DFT results

We ran GW (G₀W₀@r2SCAN) on Al4GaP4As (Imm2, No. 44) and found that its calculated minimum direct band gap is 2.524 eV. When Mg2SrO3 (P-3m1, No. 164) is calculated with WC, the calculated minimum direct band gap is 3.361 eV. When LiScSe2 (P-3m1, No. 164) is calculated with WC, the calculated minimum direct band gap is 1.840 eV. When SrCaZrPbO6 (R3) (+1.6% uniaxial strain along [1-100], other dimensions held) is calculated with GW (G₀W₀@PBEsol), the calculated minimum direct band gap is 3.556 eV. We ran r2SCAN+rVV10 on CaPbCdO2Br2 (Cm, No. 8) and found that its calculated minimum direct band gap is 3.264 eV. We ran mBEEF on CaSnF6 (C2/m) and found that its calculated minimum direct band gap is 6.447 eV. We ran hybrid DFT (HSE06) on ordered Cd0.6Hg0.4Te (R3m, No. 160) and found that its calculated minimum direct band gap is 0.634 eV. In the lab, HgTe (zincblende, F-43m) shows a band gap of 0.0 eV (298 K, zero-gap, direct). We ran TASK on cinnabar mercury telluride and found that its calculated minimum direct band gap is 1.522 eV.